Simulation summary

Crystal; Symmetry; Theory; Result
InAl5NAs5; Pmm2; SevenNet-l3i5+D3(BJ) (machine-learned potential); volume 21.1 Å³ per atom
Ca3Zn2Ga; P-3m1; MACE-MPA-0 (machine-learned potential); lowest optical phonon at the zone centre (negative if imaginary) 56.91 cm⁻¹